{"compound": "monoclinic Ca4ZnO5", "space_group": "C2/m", "system": "carriers: both", "method": "DFT-HSE06", "electron mass in HSE06, in the lightest direction [mₑ]": 0.40, "electron mass in HSE06, in the heaviest direction [mₑ]": 0.48, "assured density-of-states mass of the electrons in HSE06 [mₑ]": 0.42, "complexity factor of the electrons in HSE06": 1, "assured complexity factor of the electrons in HSE06": 1, "least vertical distance from the electrons' band to the next, near its edge, in HSE06 [eV]": 1.71}
{"compound": "AgZnInTe3", "space_group": "I-42d", "system": "carriers: electrons", "method": "DFT-HSE06", "electron mass in HSE06, in the lightest direction [mₑ]": 0.10, "electron mass in HSE06, in the heaviest direction [mₑ]": 0.10, "assured density-of-states mass of the electrons in HSE06 [mₑ]": 0.09, "complexity factor of the electrons in HSE06": 0.9, "assured complexity factor of the electrons in HSE06": 0.9, "least vertical distance from the electrons' band to the next, near its edge, in HSE06 [eV]": 0.91}
{"compound": "irarsite (IrAsS)", "space_group": "P213", "system": "carriers: electrons", "method": "DFT-HSE06", "electron mass in HSE06, in the lightest direction [mₑ]": 0.65, "electron mass in HSE06, in the heaviest direction [mₑ]": 0.65, "assured density-of-states mass of the electrons in HSE06 [mₑ]": 0.60, "complexity factor of the electrons in HSE06": 0.9, "assured complexity factor of the electrons in HSE06": 0.9, "least vertical distance from the electrons' band to the next, near its edge, in HSE06 [eV]": 0.47}
{"compound": "tetragonal AgCuZnGeTe4", "space_group": "I-4", "system": "carriers: electrons", "method": "DFT-HSE06", "electron mass in HSE06, in the lightest direction [mₑ]": 0.28, "electron mass in HSE06, in the heaviest direction [mₑ]": 0.28, "assured density-of-states mass of the electrons in HSE06 [mₑ]": 0.10, "complexity factor of the electrons in HSE06": 2.1, "assured complexity factor of the electrons in HSE06": 0.8, "least vertical distance from the electrons' band to the next, near its edge, in HSE06 [eV]": 1.38}
{"compound": "tetragonal ordered MgSe0.2S0.8", "space_group": "I4/mmm", "system": "carriers: electrons", "method": "DFT-HSE06", "electron mass in HSE06, in the lightest direction [mₑ]": 0.34, "electron mass in HSE06, in the heaviest direction [mₑ]": 0.35, "assured density-of-states mass of the electrons in HSE06 [mₑ]": 0.35, "complexity factor of the electrons in HSE06": 2.8, "assured complexity factor of the electrons in HSE06": 1.1, "least vertical distance from the electrons' band to the next, near its edge, in HSE06 [eV]": 0.24}
{"compound": "monoclinic Cd3SbCl3", "space_group": "Pm", "system": "carriers: both", "method": "DFT-HSE06", "electron mass in HSE06, in the lightest direction [mₑ]": 0.24, "electron mass in HSE06, in the heaviest direction [mₑ]": 0.31, "density-of-states mass of the electrons in HSE06 [mₑ]": 0.26, "assured density-of-states mass of the electrons in HSE06 [mₑ]": 0.26, "complexity factor of the electrons in HSE06": 0.9, "assured complexity factor of the electrons in HSE06": 0.9}
{"compound": "tetragonal NbO(AsO4)", "space_group": "P4/n", "system": "carriers: electrons", "method": "DFT-HSE06", "electron mass in HSE06, in the lightest direction [mₑ]": 0.56, "electron mass in HSE06, in the heaviest direction [mₑ]": 5.94, "assured density-of-states mass of the electrons in HSE06 [mₑ]": 1.16, "complexity factor of the electrons in HSE06": 1.7, "assured complexity factor of the electrons in HSE06": 1.7, "least vertical distance from the electrons' band to the next, near its edge, in HSE06 [eV]": 0.50}
{"compound": "orthorhombic Au2GeO3", "space_group": "P212121", "system": "carriers: electrons", "method": "DFT-HSE06", "electron mass in HSE06, in the lightest direction [mₑ]": 0.95, "electron mass in HSE06, in the heaviest direction [mₑ]": 5.99, "assured density-of-states mass of the electrons in HSE06 [mₑ]": 2.48, "complexity factor of the electrons in HSE06": 2.2, "assured complexity factor of the electrons in HSE06": 2.2, "least vertical distance from the electrons' band to the next, near its edge, in HSE06 [eV]": 0.01}
{"compound": "monoclinic Mg3WO6", "space_group": "P21/c", "system": "carriers: electrons", "method": "DFT-HSE06", "electron mass in HSE06, in the lightest direction [mₑ]": 1.45, "electron mass in HSE06, in the heaviest direction [mₑ]": 2.43, "assured density-of-states mass of the electrons in HSE06 [mₑ]": 1.55, "complexity factor of the electrons in HSE06": 1.7, "assured complexity factor of the electrons in HSE06": 0.9, "least vertical distance from the electrons' band to the next, near its edge, in HSE06 [eV]": 0.02}
{"compound": "BaZn(BO3)F", "space_group": "P-6", "system": "carriers: both", "method": "DFT-HSE06", "electron mass in HSE06, in the lightest direction [mₑ]": 0.48, "electron mass in HSE06, in the heaviest direction [mₑ]": 0.51, "density-of-states mass of the electrons in HSE06 [mₑ]": 0.49, "assured density-of-states mass of the electrons in HSE06 [mₑ]": 0.49, "complexity factor of the electrons in HSE06": 1, "assured complexity factor of the electrons in HSE06": 1}